DFT results

Formula; Symmetry; Case; Theory; Remark; Result
MoTiN2; #187; -; AM05; -; volume 9.6 Å³/atom
ZnSiO3; Ibam; +0.5% uniaxial strain along [010]; SevenNet-0 (machine-learned potential); doubtful; "energy relative to the unstrained cell 0.043 meV/atom; uniaxial stress, positive in tension 0.174 GPa"
Sn2Ge2SeTe3; Cm; -3% uniaxial strain along [001]; GGA-PBE; doubtful: the gap is so narrow that the bands may be inverted; hole mass (harmonic mean over directions) 0.226 m_e
In3AlGa2P6; #157; (0001) in-plane biaxial strain of -1%; PET-OMat-S (machine-learned potential); -; volume 23.2 Å³/atom